First-principles data

## Ruddlesden–Popper Sr3Ti2O7 [I4/mmm], (001)-plane biaxial strain: +0.8%
DFT (r2SCAN) results
lattice strain perpendicular to the (001) planes: -0.527 %

## tetragonal MoPt [P4/nmm]
rSCAN results
DOS within ~0.2 eV of EF: 0.592 states/eV per atom
⟨vF⟩: 5.636 10⁵ m/s

## Pt3Ag [Cmmm]
DFT (r2SCAN) results
remark: without LO-TO splitting
maximum zone-center phonon frequency (no LO-TO splitting): 208 1/cm

## orthorhombic Y2Ir2Zn [Immm]
DFT (PBEsol) results
incompressibility: 133 GPa

## rhombohedral LaFeO3 [R-3c], -3% uniaxial deformation along [0001], cell otherwise fixed
r2SCAN+rVV10 results
magnetic moment: 0.92 μ_B/atom
observed: unstrained LaFeO3 (orthorhombic perovskite, Pnma): saturation moment per atom = 0.0088 μB (single crystal, in a saturating field, weak ferromagnetic moment of canted antiferromagnet)

## monoclinic Ta2V4N3 [C2/m]
DFT (PBEsol) results
DOS within ~0.4 eV of EF: 0.589 states/eV per atom
GH: 143.5 GPa
Young's modulus (Voigt–Reuss–Hill average): 368.9 GPa
max. Γ phonon freq. (computed cell): 723.1 1/cm
mixing energy relative to Ta2N and V2N in the P-31m structure: 43.33 meV per atom
VRH Poisson's ratio: 0.285

## rhombohedral CsYSeTe [R3m], constrained to the CsAcSeTe lattice
HSE06+BSE results
EB of the lowest-lying direct exciton: 0.475 eV
lowest optically allowed excitonic transition energy: 2.503 eV

## LiZn2AlS4 [I-42m]
DFT (PBEsol) results
elastic constant C13: 52.98 GPa
elastic constant C33: 85.91 GPa
elastic constant C44: 39.83 GPa
VRH Poisson's ratio: 0.307
polycrystalline longitudinal elastic wave velocity vl: 5.642 km s⁻¹
shear sound speed (polycrystalline): 2.978 km s⁻¹